Simulation summary

4H-SiC [P63mc], substitutional fluorine on the carbon site adjacent to a carbon antisite on the silicon site, 4H polytype, charge +2, spin 1/2, on the hexagonal site of Si and the quasi-cubic site of C, about Cs symmetry, nucleus: Si with 4 C at 1.89 to 1.97 Å, 3.16 Å from the atom with the most spin by HSE06 (remark: the isotropic part lacks core polarization) → ²⁹Si HFC Axx (principal value of smallest magnitude) -117 MHz, ²⁹Si hyperfine parameter A2 (principal values ordered by magnitude) -117 MHz, silicon-29 hyperfine interaction along the principal axis of strongest coupling -133 MHz
diamond cubic Si [Fd-3m], Bi on Si's site next to interstitial Si, charge 0, spin 1/2, about Cs symmetry, nucleus: Si with 4 Si at 2.29 to 2.45 Å and 1 Bi at 3.06 Å, part of the defect, 3.06 Å from the atom with the most spin by HSE06 (remark: the isotropic part lacks core polarization) → ²⁹Si HFC Axx (principal value of smallest magnitude) -3.94 MHz, ²⁹Si hyperfine parameter A2 (principal values ordered by magnitude) -4.11 MHz, silicon-29 hyperfine interaction along the principal axis of strongest coupling -26.6 MHz